First-principles data

At the MS2 level, cubic GaPt<sub>2</sub>Re (No. 225) shows a density of states N(E) averaged over approximately E<sub>F</sub> ± 0.2 eV of 1.103 states/eV per atom and an average v<sub>F</sub> of 3.008 10⁵ m/s. According to PBE+D3(BJ), hexagonal SeTeZr (No. 187) (+2% strain along [11-20], no Poisson relaxation) (remark: doubtful) has a density of states N(E) averaged over approximately E<sub>F</sub> ± 0.2 eV of 0.399 states/eV per atom. At the PBE level, monoclinic CuGaTe<sub>2</sub> (No. 12) (remark: doubtful: it relaxed to a cell whose proportions differ from the given one's by over 8%) shows a density of states N(E) averaged over approximately E<sub>F</sub> ± 0.2 eV of 0.628 states/eV per atom and an average v<sub>F</sub> of 6.618 10⁵ m/s. At the r2SCAN+D4 level, hexagonal CaGaLi (No. 187) (ε<sub>biax</sub> = -2.4% in the (0001) plane) (remark: doubtful) shows a density of states N(E) averaged over approximately E<sub>F</sub> ± 0.2 eV of 0.855 states/eV per atom. According to LAK, rhombohedral Fe<sub>3</sub>Ga<sub>2</sub>Mo<sub>3</sub> (No. 166) has a density of states N(E) averaged over approximately E<sub>F</sub> ± 0.2 eV of 0.715 states/eV per atom, a spin polarisation in the vicinity of the Fermi level of -12.27 % and a maximum site-projected spin moment of 2.661 Bohr magnetons. According to PBE, tetragonal NbO<sub>6</sub>Pb<sub>2</sub>Sn (No. 123) has a density of states N(E) averaged over approximately E<sub>F</sub> ± 0.2 eV of 0.313 states/eV per atom. At the PBE level, FePt (Pm-3m) (remark: not the ground state) shows a density of states N(E) averaged over approximately E<sub>F</sub> ± 0.2 eV of 1.336 states/eV per atom, a spin polarisation in the vicinity of the Fermi level of -81.27 % and a maximum site-projected spin moment of 3.020 Bohr magnetons. When FePt (CuAuI type, P4/mmm) is measured, the ordered moment is 2.8 μB (for Fe, 300 K, ordered, moment parallel to c, neutron diffraction). According to PBEsol, Hf4WC5 (R-3m) (+1% biaxial strain in the (0001) plane) has a density of states N(E) averaged over approximately E<sub>F</sub> ± 0.2 eV of 0.206 states/eV per atom, a strain energy per atom of 4.116 meV per atom and an average in-plane stress (tensile positive) of 5.438 GPa.